Ba2SmMoO6 [C2/m] by r2SCAN+U => heat of formation -3.0 eV per atom